Simulation summary

r²SCAN predicts that rhombohedral Bi2Sn2Ba(01-15) surface (R-3m) has a surface energy σ of 0.30 J m-2.
r²SCAN predicts that the (111) surface of Cu13Al2SnS16 (I-42m) has a surface energy σ of 0.58 J m-2.